Ca₃Cu₂ [P3̄m1] by GGA-PBEsol -> lowest optical phonon at the zone centre (negative if imaginary) 79.96 cm⁻¹